W3Al (110) surface (No. 223)
functional: r2SCAN
specific surface energy: 3.22 J/m²

Ni2RhIn3 (110) surface (No. 65), spin polarization neglected
functional: r2SCAN
specific surface energy: 1.28 J/m²

Cs2RbK6P3 (Pmmn), (011) surface
functional: r2SCAN
specific surface energy: 0.20 J/m²

Nb3Mn3ZnSi2 (20-21) surface (No. 189)
functional: r2SCAN
specific surface energy: 2.15 J/m²

Y2Rh3AuHg2 (001) surface (No. 47)
functional: r2SCAN+rVV10
specific surface energy: 1.65 J/m²

LiTaMnH6 (110) surface (No. 216)
functional: r2SCAN
specific surface energy: 0.70 J/m²

FeWCl6 (Pmma), (021) surface
functional: r2SCAN+U+rVV10
remark: perhaps lowered by a distortion
specific surface energy: 0.13 J/m²

SiI3 (10-17) surface (No. 148)
functional: r2SCAN
specific surface energy: 0.03 J/m²

CsRb2As (100) surface (No. 225)
functional: r2SCAN
remark: may be polar
specific surface energy: 0.42 J/m²

Y4Mn3Al5 (10-10) surface (No. 187)
functional: r2SCAN
specific surface energy: 1.26 J/m²

As2O3 (11-20) surface (No. 160)
functional: r2SCAN+rVV10
specific surface energy: 0.09 J/m²

CaF2 (P42/mnm), (110) surface
functional: r2SCAN
specific surface energy: 0.55 J/m²
experiment: CaF2 (fluorite, Fm-3m): surface energy = 0.45 J/m² (controlled cleavage)

Mo3Mn (101) surface (No. 123)
functional: r2SCAN
specific surface energy: 2.84 J/m²

cubic Cs3Sb (110) surface (No. 225)
functional: r2SCAN+rVV10
specific surface energy: 0.29 J/m²

WFe7C (312) surface (No. 119)
functional: r2SCAN
specific surface energy: 2.58 J/m²

Cu3In3Ga2P2S6 (110) surface (No. 8)
functional: r2SCAN+rVV10
specific surface energy: 0.71 J/m²